rev-vdW-DF2 predicts that the (001) facet of orthorhombic Sc6Ag5Sn [Immm] (7.2 Å film) has a near-Fermi-level density of states (DOS, window half-width ≈ 0.2 eV) of 1.219 states/eV per atom.

AM05 gives the (100) facet of orthorhombic KAgF3 [Pnma] (12.3 Å film) a near-Fermi-level density of states (DOS, window half-width ≈ 0.2 eV) of 0.243 states/eV per atom.